First-principles data

crystal & space group & case & functional & ionization energy [eV] \\
\hline
CaAlSiH(11-20) slab & No. 156 & film thickness 10.3 Å & HSE06 & 4.50 \\
Ba$_4$As$_2$O(100) slab & No. 107 & film thickness 5.1 Å & r2SCAN & 2.18 \\